DFT results

Crystal  Space group  Theory  Compression modulus [GPa]
Hf2Ni3Si4  Cmce  r²SCAN  192
CoNi6Zr2  C2/m  r²SCAN  189